Computed values

Within DFT-PBEsol, Cd3MgS2Se2 (P3m1) is found to have a bulk elastic modulus of 55 GPa. Mn2P (P4/nmm) was studied in PBEsol+DMFT (remark: not the ground state), where its largest paramagnetic-state d-shell local moment at long times equals 2.756 Bohr magnetons and its highest instantaneous on-site magnetic moment of the d electrons equals 3.134 Bohr magnetons. Ag4SiGeS6 (Cm) was studied in PET-OMat-S (machine-learned potential), where its bulk elastic modulus equals 52 GPa. Within DFT-r2SCAN, Cd5S2Se2Te (R3m) is found to have an electronic DOS in a window of about ±0.2 eV centered on the Fermi energy of 0.111 states/eV per atom. SiGe3O8 (P-4) (+2.4% biaxial strain parallel to (001), zero out-of-plane strain) was studied in r2SCAN50, where its calculated smallest direct gap equals 10.03 eV, its energy relative to the unstrained structure equals 3.126 meV per atom and its ⟨σ_∥⟩ (tension positive) equals 1.277 GPa. Li3AgCl4 (I-42m) was studied in DFT-HSE06, where its lowest zone-center optical phonon frequency (negative if imaginary) equals 59.29 cm⁻¹. KZnAs (P-6m2) was studied in DFT-r2SCAN, where its E_form equals -0.60 eV atom⁻¹. InAl2As3 (Pmn21) was studied in r2SCAN+D3(BJ), where its calculated bandgap energy equals 1.36 eV. Within DFT-r2SCAN, Zn3PdAg (C2/c) (with the lattice vectors of Ni3PdAg) is found to have a calculated bandgap energy of 0.00 eV. Re4S4Te3Se (R3m) (ε_biax = +0.5% in the (0001) plane) was studied in DFT-PBEsol, where its average volume per atom equals 20.5 A^3/atom. K4CdN2 (R-3m) was studied in PET-OMAD-S (machine-learned potential), where its modulus of rigidity (Hill average) equals 10.24 GPa, its polycrystalline Young's modulus (Hill) equals 26.84 GPa, its c11 equals 35.84 GPa, its c12 equals 15.96 GPa, its c13 equals 11.96 GPa and its c33 equals 66.84 GPa. Within DFT-r2SCAN, K2Ag2Cd2SeS3 (P1) is found to have a mass density of 4.244 g/cm³, an average nearest-neighbor distance of 2.586 Å, a lattice parameter along the a axis of 5.588 Å, a lattice parameter b of 6.965 Å, a c lattice constant of 7.209 Å and a Se–neighbour distance averaged over the 3 closest atoms of 2.630 Å.